Computed values

ReCl5 + CH3OH → Re(CH3O)Cl4 + HCl (gas-phase protonolysis) by PBE0-D3(BJ)//ωB97X-D3(BJ) (remark: the same calculation in ωB97M-V missed its lab check on transition metals' reaction enthalpies; strong spin-orbit coupling is left out) -> molar reaction enthalpy ΔrH at T = 298 K -22.0 kJ mol⁻¹
AlH2Cl + H2 → AlH3 + HCl (gas-phase protonolysis) by PW6B95-D3(BJ)//ωB97X-D3(BJ) -> molar reaction enthalpy ΔrH at T = 298 K 153.4 kJ mol⁻¹
the gas-phase protolysis ScCp3 + CH3OH → Sc(CH3O)Cp2 + CpH by r2SCAN-D4//ωB97X-D3(BJ) (remark: the same calculation in ωB97M-V missed its lab check on transition metals' reaction enthalpies) -> molar reaction enthalpy ΔrH at T = 298 K -48.8 kJ mol⁻¹
abstraction Si(OCH3)4(g) + CH3(g) → Si(OCH2)(OCH3)3(g) + CH4(g) by PW6B95-D3(BJ)//ωB97X-D3(BJ) -> molar reaction enthalpy ΔrH at T = 298 K -38.9 kJ mol⁻¹
gas-phase silylation reaction RuCl4 + Si2Cl6 → Ru(SiCl3)Cl3 + SiCl4 by PW6B95-D3(BJ)//ωB97X-D3(BJ) (remark: not checked against measurements; a ground state's spin is unsure) -> molar reaction enthalpy ΔrH at T = 298 K -133.6 kJ mol⁻¹
the gas-phase abstraction Sc(Me-amd)Cp2 + H → Sc(CH3NC(CH2)NCH3)Cp2 + H2, Me-amd: N,N'-dimethylacetamidinate by PW6B95-D3(BJ)//ωB97X-D3(BJ) (remark: the same calculation in ωB97M-V missed its lab check on transition metals' reaction enthalpies) -> molar reaction enthalpy ΔrH at T = 298 K -34.1 kJ mol⁻¹
gas-phase oxidative addition Ir(EtCp)(CO) + CH4 → IrH(EtCp)(CH3)(CO) by ωB97M-V//ωB97X-D3(BJ) (remark: this method missed its lab check on transition metals' reaction enthalpies; strong spin-orbit coupling is left out) -> molar reaction enthalpy ΔrH at T = 298 K -162.2 kJ mol⁻¹, reaction Gibbs free energy (T = 100 °C, p = 1 bar) -100.0 kJ mol⁻¹, reaction Gibbs free energy (T = 200 °C, p = 1 bar) -83.7 kJ mol⁻¹, reaction Gibbs free energy (T = 300 °C, p = 1 bar) -67.5 kJ mol⁻¹, reaction Gibbs free energy (T = 400 °C, p = 1 bar) -51.7 kJ mol⁻¹
the gas-phase ligand exchange Mo(CH2CHCH2)Cp(CO)2 + AlI3 → MoCpI(CO)2 + Al(CH2CHCH2)I2 by PBE0-D3(BJ)//ωB97X-D3(BJ) (remark: not checked against measurements) -> molar reaction enthalpy ΔrH at T = 298 K 125.9 kJ mol⁻¹
the gas-phase ligand exchange HfH3Cl + AlH3 → HfH4 + AlH2Cl by PW6B95-D3(BJ)//ωB97X-D3(BJ) (remark: not checked against measurements) -> molar reaction enthalpy ΔrH at T = 298 K 62.2 kJ mol⁻¹
the gas-phase reaction Ru(cymene) + Si(OH)3(Si(OH)3) → Ru(Si(OH)3)2(cymene), second reactant: a molecular model of an oxygen vacancy, which is an Si-Si bond; surface modeled: silica; cymene: p-cymene by r2SCAN-D4//ωB97X-D3(BJ) (ωB97X-V for some structures) (remark: not checked against measurements; the new group bends back onto the metal, which a surface may not allow) -> molar reaction enthalpy ΔrH at T = 298 K -315.8 kJ mol⁻¹
metathesis reaction MoF6 + Ga(CH3)3 → Mo(CH3)F5 + Ga(CH3)2F in the gas phase by r2SCAN-D4//ωB97X-D3(BJ) (remark: not checked against measurements) -> molar reaction enthalpy ΔrH at T = 298 K 9.5 kJ mol⁻¹
the gas-phase protolysis IrCl3 + (CH3)2NNH2 → Ir(CH3N(CH3)NH)Cl2 + HCl by PBE0-D3(BJ)//ωB97X-D3(BJ) (remark: the same calculation in ωB97M-V missed its lab check on transition metals' reaction enthalpies; strong spin-orbit coupling is left out) -> molar reaction enthalpy ΔrH at T = 298 K -81.6 kJ mol⁻¹
gas-phase reaction CH3NC(CH3)NCO → CH3NC(CH3)N + CO by CCSD(T)//PBE0-D3(BJ) (remark: not checked against measurements; the program warned about an electronic state; a species has a lower, rearranged form) -> enthalpy change for the reaction at 298 K 299.6 kJ mol⁻¹
metathesis reaction HfCl4 + GeH4 → HfHCl3 + GeH3Cl in the gas phase by ωB97M-V//ωB97X-D3(BJ) (remark: not checked against measurements) -> molar reaction enthalpy ΔrH at T = 298 K 129.4 kJ mol⁻¹, reaction Gibbs free energy (T = 100 °C, p = 1 bar) 118.7 kJ mol⁻¹, reaction Gibbs free energy (T = 200 °C, p = 1 bar) 115.5 kJ mol⁻¹, reaction Gibbs free energy (T = 300 °C, p = 1 bar) 112.3 kJ mol⁻¹, reaction Gibbs free energy (T = 400 °C, p = 1 bar) 109.0 kJ mol⁻¹
the gas-phase oxidative addition Rh(hfac)(CO)2 + Si2H6 → Rh(SiH3)2(hfac)(CO)2, hfac: hexafluoroacetylacetonate by ωB97M-V//ωB97X-D3(BJ) (remark: this method missed its lab check on transition metals' reaction enthalpies) -> molar reaction enthalpy ΔrH at T = 298 K -52.9 kJ mol⁻¹, reaction Gibbs free energy (T = 100 °C, p = 1 bar) 9.5 kJ mol⁻¹, reaction Gibbs free energy (T = 200 °C, p = 1 bar) 27.1 kJ mol⁻¹, reaction Gibbs free energy (T = 300 °C, p = 1 bar) 44.6 kJ mol⁻¹, reaction Gibbs free energy (T = 400 °C, p = 1 bar) 62.0 kJ mol⁻¹
gas-phase ligand exchange Ni(EtCp)2 + AlCl3 → Ni(EtCp)Cl + Al(EtCp)Cl2 by ωB97M-V//ωB97X-D3(BJ) (remark: not checked against measurements) -> molar reaction enthalpy ΔrH at T = 298 K 52.3 kJ mol⁻¹, reaction Gibbs free energy (T = 100 °C, p = 1 bar) 42.9 kJ mol⁻¹, reaction Gibbs free energy (T = 200 °C, p = 1 bar) 40.6 kJ mol⁻¹, reaction Gibbs free energy (T = 300 °C, p = 1 bar) 38.5 kJ mol⁻¹, reaction Gibbs free energy (T = 400 °C, p = 1 bar) 36.4 kJ mol⁻¹
gas-phase silylation Ir(acac)(CO)2 + Si2Cl6 → Ir(SiCl3)(CO)2 + SiCl3OC(CH3)(CHC(CH3)(O)), acac: acetylacetonate by PBE0-D3(BJ)//ωB97X-D3(BJ) (remark: not checked against measurements; an atom bridges the metal and another atom in the product) -> molar reaction enthalpy ΔrH at T = 298 K 45.2 kJ mol⁻¹
RuOClF3 + HCl → RuOCl2F2 + HF (gas-phase protonolysis) by PBE0-D3(BJ)//ωB97X-D3(BJ) (remark: the same calculation in ωB97M-V missed its lab check on transition metals' reaction enthalpies) -> molar reaction enthalpy ΔrH at T = 298 K -44.7 kJ mol⁻¹
gas-phase abstraction Rh(EtCp)(chd) + F → Rh(cyclo[CH2CHCHCHCHCH])(EtCp) + HF, chd: 1,3-cyclohexadiene by PW6B95-D3(BJ)//ωB97X-D3(BJ) (remark: the same calculation in ωB97M-V missed its lab check on transition metals' reaction enthalpies) -> molar reaction enthalpy ΔrH at T = 298 K -226.6 kJ mol⁻¹
metathesis reaction BBr3 + AlI3 → BBr2I + AlBrI2 in the gas phase by CCSD(T)//ωB97X-D3(BJ) (remark: not checked against measurements) -> molar reaction enthalpy ΔrH at T = 298 K 4.6 kJ mol⁻¹
gas-phase oxidative addition Ru(acac)2(CO) + SiH2Cl2 → RuH(SiHCl2)(acac)2(CO), acac: acetylacetonate by r2SCAN-D4//ωB97X-D3(BJ) (remark: the same calculation in ωB97M-V missed its lab check on transition metals' reaction enthalpies; the bond is only partly broken in the product) -> molar reaction enthalpy ΔrH at T = 298 K -101.6 kJ mol⁻¹
gas-phase protolysis Cu(dmap)2 + HN(CH3)2 → Cu(N(CH3)2)(dmap) + Hdmap, Hdmap: 1-dimethylamino-2-propanol, dmap: 1-dimethylamino-2-propoxide by PW6B95-D3(BJ)//ωB97X-D3(BJ) (remark: the same calculation in ωB97M-V missed its lab check on transition metals' reaction enthalpies) -> molar reaction enthalpy ΔrH at T = 298 K 93.4 kJ mol⁻¹
gas-phase insertion reaction of SiCl2 with RhH(CO)4 giving Rh(SiHCl2)(CO)4 by r2SCAN-D4//ωB97X-D3(BJ) (remark: the same calculation in ωB97M-V missed its lab check on transition metals' reaction enthalpies) -> molar reaction enthalpy ΔrH at T = 298 K -203.8 kJ mol⁻¹
gas-phase oxidative addition Ru(cymene) + PH3 → RuH(cymene)(PH2), cymene: p-cymene by PBE0-D3(BJ)//ωB97X-D3(BJ) (ωB97X-V for some structures) (remark: the same calculation in ωB97M-V missed its lab check on transition metals' reaction enthalpies) -> molar reaction enthalpy ΔrH at T = 298 K -231.0 kJ mol⁻¹
Ta(CH3O)(CH3)2Cl2 + CH3OH → Ta(CH3O)2(CH3)Cl2 + CH4 (gas-phase protonolysis) by r2SCAN-D4//ωB97X-D3(BJ) (remark: the same calculation in ωB97M-V missed its lab check on transition metals' reaction enthalpies) -> molar reaction enthalpy ΔrH at T = 298 K -175.6 kJ mol⁻¹
the gas-phase protolysis Pt(NH2)3F3 + NH3 → Pt(NH2)4F2 + HF by r2SCAN-D4//ωB97X-D3(BJ) (remark: the same calculation in ωB97M-V missed its lab check on transition metals' reaction enthalpies; spin-contaminated) -> molar reaction enthalpy ΔrH at T = 298 K 13.9 kJ mol⁻¹
MoH2Cl2 + H2 → MoH3Cl + HCl (gas-phase protonolysis) by PW6B95-D3(BJ)//ωB97X-D3(BJ) (remark: the same calculation in ωB97M-V missed its lab check on transition metals' reaction enthalpies) -> molar reaction enthalpy ΔrH at T = 298 K 144.4 kJ mol⁻¹
SiHCl2CH3 + HCl → SiHCl3 + CH4 (gas-phase protonolysis) by PW6B95-D3(BJ)//ωB97X-D3(BJ) -> molar reaction enthalpy ΔrH at T = 298 K -84.2 kJ mol⁻¹
SiHF2CH3 + HF → SiHF3 + CH4 (gas-phase protonolysis) by CCSD(T)//ωB97X-D3(BJ) -> molar reaction enthalpy ΔrH at T = 298 K -148.2 kJ mol⁻¹
gas-phase insertion reaction of SiCl2 with VCl4 giving V(SiCl3)Cl3 by ωB97M-V//ωB97X-D3(BJ) (remark: this method missed its lab check on transition metals' reaction enthalpies) -> molar reaction enthalpy ΔrH at T = 298 K -131.1 kJ mol⁻¹, reaction Gibbs free energy (T = 100 °C, p = 1 bar) -68.5 kJ mol⁻¹, reaction Gibbs free energy (T = 200 °C, p = 1 bar) -50.3 kJ mol⁻¹, reaction Gibbs free energy (T = 300 °C, p = 1 bar) -32.0 kJ mol⁻¹, reaction Gibbs free energy (T = 400 °C, p = 1 bar) -13.7 kJ mol⁻¹
Ta(CH3)3Cl2 + HCOOH → Ta(HCOO)(CH3)2Cl2 + CH4 (gas-phase protonolysis) by PBE0-D3(BJ)//ωB97X-D3(BJ) (remark: the same calculation in ωB97M-V missed its lab check on transition metals' reaction enthalpies) -> molar reaction enthalpy ΔrH at T = 298 K -135.7 kJ mol⁻¹
SiF3OH + H2O → SiF2(OH)2 + HF (gas-phase protonolysis) by ωB97M-V//ωB97X-D3(BJ) -> molar reaction enthalpy ΔrH at T = 298 K 33.0 kJ mol⁻¹, reaction Gibbs free energy (T = 100 °C, p = 1 bar) 33.1 kJ mol⁻¹, reaction Gibbs free energy (T = 200 °C, p = 1 bar) 33.0 kJ mol⁻¹, reaction Gibbs free energy (T = 300 °C, p = 1 bar) 32.6 kJ mol⁻¹, reaction Gibbs free energy (T = 400 °C, p = 1 bar) 32.2 kJ mol⁻¹